Computed values

Pt on Si's site next to interstitial C in diamond cubic Si (Fd-3m) (charge +1, Cs symmetry, local vibrational mode: the 2nd highest of 2) was studied in DFT (r2SCAN), where its vibrational frequency in the harmonic approximation equals 696 cm^-1, its harmonic frequency calculated in the 64-atom host supercell with one k-point equals 690 cm^-1 and its ω_harm (¹²C → ¹³C at the defect's C) equals 677 cm^-1.
Within rev-vdW-DF2, the band of the O-H stretch of hydrogen-bonded OH bonded to Si (one mode per cell) at the reacting site before the step O-H* + O-MoCl4* → (O)2MoCl3* + HCl (earlier: MoCl5 binds at O-H and loses Cl as HCl) on a-SiO2 terminated by OH at an areal density of 4.1 nm⁻² (1.5 nm² surface cell) (remark: such values missed their lab check in r2SCAN+rVV10; one small patch, and a learned potential made the glass) is found to have a vibrational frequency in the harmonic approximation of 3538 cm^-1.
The band of the twist of CH2 bonded to C and S (mixed with the rock of CH3 bonded to C; one mode per cell) at the reacting site after the step EtSH → SEt* + H* (EtSH dissociates at a bond to H) on bare Ru(0001) (1.0 nm² cell) was studied in r2SCAN+rVV10 (remark: such values missed their lab check in r2SCAN+rVV10; the product may have lower forms), where its vibrational frequency in the harmonic approximation equals 1003 cm^-1 and its vibrational wavenumber in the harmonic approximation with hydrogen exchanged for deuterium equals 746 cm^-1.
Within DFT-PBEsol, the band of the rock of CH3 bonded to N (the 3rd highest in wavenumber of 3 such; 2 modes per cell) at the reacting site after the step SiMe3(NMe2) → SiMe3* + NMe2* on bare α-Al2O3(0001) slab (1.4 nm² surface cell) (remark: such values missed their lab check in r2SCAN+rVV10; the product may have lower forms) is found to have a harmonic freq. (intensity-weighted avg.) of 1052 cm^-1.
Within DFT (r2SCAN), interstitial Si in beta-Si3N4 (P63/m, #176) (charge +3, Cs symmetry, local vibrational mode: the highest of 2 found about its light atoms, mostly of atoms other than the defect's Si, in a phonon gap) (remark: its lab check passed, but had no case like this; further local modes may be missing; may lie within the host's longitudinal optical band) is found to have a vibrational frequency in the harmonic approximation of 778 cm^-1 and a mode wavenumber in the harmonic approximation (one N 1.94 Å from the defect's Si labelled as ¹⁵N rather than ¹⁴N) of 767 cm^-1.
Interstitial C paired with a Ga-for-Si substitution in 4H-SiC (4H polytype, charge +1, Cs symmetry, local vibrational mode: the only one, mainly a stretch of C-C) was studied in HSE06 at r2SCAN's lattice, where its vibrational frequency in the harmonic approximation equals 1927 cm^-1.
H at an interstitial site in m-HfO2 (charge -1, C1 symmetry, local vibrational mode: the highest of 3) was studied in RPBE at r2SCAN's lattice, where its vibrational frequency in the harmonic approximation equals 1528 cm^-1.